[DFT (r2SCAN)] AgRh₅Sc₂B₂ (P4/mmm): E_form = -0.66 eV atom⁻¹
[r2SCAN+U+rVV10] FeMnCl₆ (P1): E_form = -1.15 eV atom⁻¹
[DFT (r2SCAN)] ScTl₂KF₆ (R3̄): E_form = -3.11 eV atom⁻¹
[r2SCAN+rVV10] ilmenite-type SnMnO₃ (R3̄): E_form = -1.94 eV atom⁻¹
[DFT (r2SCAN)] InTi₂N (P6₃/mmc): E_form = -1.21 eV atom⁻¹
[DFT (r2SCAN)] Sr2EuWO6 (P21/c): E_form = -3.00 eV atom⁻¹
[DFT (r2SCAN)] Th(SO4)F2 (P4/n): E_form = -2.92 eV atom⁻¹
[DFT (PBE)] Ir₇Lu₃B₂ (R3̄m): E_form = -0.71 eV atom⁻¹